Computed values

Compound & Case & Theory & Remark & Result \\
\hline
aqueous-phase conversion of [Hf(OH)$_{5}$(H$_{2}$O)]⁻ to [Hf(OH)$_{6}$]²⁻ with release of H⁺ & - & LC-ωPBE-D3(BJ)/SMD//B3LYP-D4 with no outer waters and a literature proton hydration energy & the same calculation in ωB97M-V/SMD missed its lab check; the method's mean absolute error on like measurements is 4.1 log units & pK_a at 25 °C 15.0 \\
aqueous-phase deprotonation [Ga(C$_{2}$H$_{3}$N$_{3}$)(H$_{2}$O)$_{5}$]³⁺ → [Ga(C$_{2}$H$_{3}$N$_{3}$)(OH)(H$_{2}$O)$_{4}$]²⁺ + H⁺ & ligand, in any protonation state: 1,2,4-triazole & ωB97M-V/SMD//B3LYP-D4 with 12 explicit outer waters & this method missed its lab check; the method's mean absolute error on like measurements is 1.6 log units & pK_a at 25 °C 4.9; standard Gibbs free energy change for the reaction at 25 °C 27.7 kJ/mol \\
[Ga(C$_{2}$H$_{7}$O$_{7}$P$_{2}$)(H$_{2}$O)$_{4}$]²⁺(aq) ⇌ [Ga(C$_{2}$H$_{6}$O$_{7}$P$_{2}$)(H$_{2}$O)$_{4}$]⁺(aq) + H⁺(aq) & ligand, in any protonation state: 1-hydroxyethane-1,1-diphosphonate & ωB97M-V/C-PCM//B3LYP-D4 with no outer waters and a literature proton hydration energy & the same calculation in ωB97M-V/SMD missed its lab check & pK_a at 25 °C -11.0 \\
[Ti(H$_{3}$SiO$_{4}$)(OH)(H$_{2}$O)$_{4}$]²⁺(aq) ⇌ [Ti(H$_{3}$SiO$_{4}$)(OH)$_{2}$(H$_{2}$O)$_{3}$]⁺(aq) + H⁺(aq) & ligand, in any protonation state: silicate & ωB97M-V/SMD//B3LYP-D4 with 12 explicit outer waters & this method missed its lab check; the method's mean absolute error on like measurements is 1.6 log units & pK_a at 25 °C 1.9; standard Gibbs free energy change for the reaction at 25 °C 10.7 kJ/mol \\
the aqueous equilibrium [Pb(HO2)(H2O)4]⁺ ⇌ [Pb(HO2)(OH)(H2O)2] + H2O + H⁺ & ligand, in any protonation state: peroxide & DLPNO-CCSD(T)/CBS//B3LYP-D4 plus ωB97M-V/SMD solvation with no outer waters and a literature proton hydration energy & the same calculation in ωB97M-V/SMD missed its lab check; the method's mean absolute error on like measurements is 4.4 log units & pK_a at 25 °C 7.0 \\
the aqueous equilibrium [Mo(NH3)(H2O)5]³⁺ ⇌ [Mo(NH3)(OH)(H2O)4]²⁺ + H⁺ & - & LC-ωPBE-D3(BJ)/SMD//B3LYP-D4 with no outer waters and a literature proton hydration energy & the same calculation in ωB97M-V/SMD missed its lab check; the method's mean absolute error on like measurements is 4.1 log units & pK_a at 25 °C 1.3 \\
the aqueous equilibrium [Ru(C2H4NO2)(H2O)4]²⁺ ⇌ [Ru(C2H4NO2)(OH)(H2O)3]⁺ + H⁺ & ligand, in any protonation state: glycinate & r²SCAN-D4/SMD//B3LYP-D4 with 12 explicit outer waters & the same calculation in ωB97M-V/SMD missed its lab check; the method's mean absolute error on like measurements is 2.6 log units & pK_a at 25 °C -3.0 \\
acid dissociation [Zn(C$_{5}$H$_{7}$O$_{2}$)(H$_{2}$O)$_{4}$]⁺ ⇌ [Zn(C$_{5}$H$_{7}$O$_{2}$)(OH)(H$_{2}$O)$_{3}$] + H⁺ in water & ligand, in any protonation state: acetylacetonate & ωB97M-V/C-PCM//B3LYP-D4 with no outer waters and a literature proton hydration energy & the same calculation in ωB97M-V/SMD missed its lab check & pK_a at 25 °C 10.1 \\
aqueous equilibrium HBr ⇌ Br⁻ + H⁺ & - & ωB97M-V/C-PCM//B3LYP-D4 with no outer waters and a literature proton hydration energy & the same calculation in ωB97M-V/SMD missed its lab check & pK_a at 25 °C -9.6 \\
the aqueous equilibrium [Rh(H2O)6]³⁺ ⇌ [Rh(OH)(H2O)5]²⁺ + H⁺ & - & ωB97M-V/C-PCM//B3LYP-D4 with no outer waters and a literature proton hydration energy & the same calculation in ωB97M-V/SMD missed its lab check & pK_a at 25 °C -13.1 \\
the aqueous equilibrium [Ba(OH)(H2O)7]⁺ ⇌ [Ba(OH)2(H2O)5] + H2O + H⁺ & - & ωB97M-V/SMD//B3LYP-D4 with 12 explicit outer waters & this method missed its lab check; the method's mean absolute error on like measurements is 1.6 log units & pK_a at 25 °C 15.5; standard Gibbs free energy change for the reaction at 25 °C 88.7 kJ/mol \\
the aqueous equilibrium [Cu(OH)(H2O)] ⇌ [Cu(OH)2]⁻ + H⁺ & - & LC-ωPBE-D3(BJ)/SMD//B3LYP-D4 with no outer waters and a literature proton hydration energy & the same calculation in ωB97M-V/SMD missed its lab check; the method's mean absolute error on like measurements is 4.1 log units & pK_a at 25 °C 11.0 \\
aqueous-phase conversion of [WO$_{2}$(C$_{6}$H$_{6}$O$_{7}$)(OH)]⁻ to [WO$_{2}$(C$_{6}$H$_{5}$O$_{7}$)(OH)]²⁻ with release of H⁺ & ligand, in any protonation state: citrate & ωB97M-V/C-PCM//B3LYP-D4 with no outer waters and a literature proton hydration energy & the same calculation in ωB97M-V/SMD missed its lab check & pK_a at 25 °C -0.9 \\
aqueous-phase deprotonation [Ru(C$_{6}$H$_{5}$N$_{3}$)(H$_{2}$O)$_{5}$]³⁺ → [Ru(C$_{6}$H$_{5}$N$_{3}$)(OH)(H$_{2}$O)$_{4}$]²⁺ + H⁺ & ligand, in any protonation state: benzotriazole & PBE0-D3(BJ)/SMD//B3LYP-D4 with 12 explicit outer waters & the same calculation in ωB97M-V/SMD missed its lab check; the method's mean absolute error on like measurements is 2.2 log units; a structure keeps a stray imaginary mode & pK_a at 25 °C -2.7 \\
acid dissociation [ReO$_{3}$F(H$_{2}$O)$_{2}$] ⇌ [ReO$_{3}$F(OH)]⁻ + H$_{2}$O + H⁺ in aqueous solution & - & ωB97M-V/SMD//B3LYP-D4 with 12 explicit outer waters & this method missed its lab check; the method's mean absolute error on like measurements is 1.6 log units & pK_a at 25 °C 5.0; standard Gibbs free energy change for the reaction at 25 °C 28.7 kJ/mol \\
the aqueous equilibrium [Al(C3H2O4)(H2O)4]⁺ ⇌ [Al(C3H2O4)(OH)(H2O)3] + H⁺ & ligand, in any protonation state: malonate & ωB97M-V/C-PCM//B3LYP-D4 with no outer waters and a literature proton hydration energy & the same calculation in ωB97M-V/SMD missed its lab check & pK_a at 25 °C -2.0 \\
aqueous-phase conversion of [Ge(C$_{2}$O$_{4}$)(OH)$_{3}$(H$_{2}$O)]⁻ to [Ge(C$_{2}$O$_{4}$)(OH)$_{4}$]²⁻ with release of H⁺ & ligand, in any protonation state: oxalate & ωB97M-V/SMD//B3LYP-D4 with 12 explicit outer waters plus a DLPNO-CCSD(T) correction found without them & the same calculation in ωB97M-V/SMD missed its lab check; the method's mean absolute error on like measurements is 1.9 log units & pK_a at 25 °C 7.2 \\
the aqueous equilibrium [Ni(C2H3O2)(H2O)5]⁺ ⇌ [Ni(C2H3O2)(OH)(H2O)4] + H⁺ & ligand, in any protonation state: acetate & ωB97M-V/C-PCM//B3LYP-D4 with no outer waters and a literature proton hydration energy & the same calculation in ωB97M-V/SMD missed its lab check & pK_a at 25 °C 11.6 \\
aqueous-phase conversion of [TeOF$_{4}$(OH)]⁻ to [TeO$_{2}$F$_{4}$]²⁻ with release of H⁺ & - & ωB97M-V/SMD//B3LYP-D4 with 12 explicit outer waters & this method missed its lab check; the method's mean absolute error on like measurements is 1.6 log units & pK_a at 25 °C 4.8; standard Gibbs free energy change for the reaction at 25 °C 27.1 kJ/mol \\
[MoF(H$_{2}$O)$_{5}$]²⁺(aq) ⇌ [MoF(OH)(H$_{2}$O)$_{4}$]⁺(aq) + H⁺(aq) & - & r²SCAN-D4/SMD//B3LYP-D4 with 12 explicit outer waters & the same calculation in ωB97M-V/SMD missed its lab check; the method's mean absolute error on like measurements is 2.6 log units & pK_a at 25 °C 3.8 \\
dissociation of NH$_{2}$OH into H⁺ and NH$_{2}$O⁻ in aqueous solution & ligand, in any protonation state: hydroxylamine & r²SCAN-D4/SMD//B3LYP-D4 with 12 explicit outer waters & the method's mean absolute error on like measurements is 2.0 log units & pK_a at 25 °C 8.4 \\
the aqueous equilibrium [Cu(C2H3N3)(H2O)5]²⁺ ⇌ [Cu(C2H2N3)(H2O)5]⁺ + H⁺ & ligand, in any protonation state: 1,2,4-triazole & ωB97M-V/C-PCM//B3LYP-D4 with no outer waters and a literature proton hydration energy & the same calculation in ωB97M-V/SMD missed its lab check & pK_a at 25 °C 3.2 \\
the aqueous equilibrium [Sn(OH)(H2O)5]³⁺ ⇌ [Sn(OH)2(H2O)4]²⁺ + H⁺ & - & ωB97M-V/SMD//B3LYP-D4 with no outer waters and a literature proton hydration energy & this method missed its lab check; the method's mean absolute error on like measurements is 4.1 log units & pK_a at 25 °C -14.8; standard Gibbs free energy change for the reaction at 25 °C -84.2 kJ/mol \\
reaction [Ru(OH)$_{4}$(H$_{2}$O)$_{2}$](aq) ⇌ [Ru(OH)$_{5}$(H$_{2}$O)]⁻(aq) + H⁺(aq) & - & ωB97M-V/SMD//B3LYP-D4 with 12 explicit outer waters & this method missed its lab check; the method's mean absolute error on like measurements is 1.6 log units & pK_a at 25 °C 7.8; standard Gibbs free energy change for the reaction at 25 °C 44.7 kJ/mol \\
reaction [MoO(OH)$_{3}$(H$_{2}$O)](aq) ⇌ [MoO(OH)$_{4}$]⁻(aq) + H⁺(aq) & - & r²SCAN-D4/SMD//B3LYP-D4 with no outer waters and a literature proton hydration energy & the same calculation in ωB97M-V/SMD missed its lab check; the method's mean absolute error on like measurements is 4.0 log units & pK_a at 25 °C 2.8 \\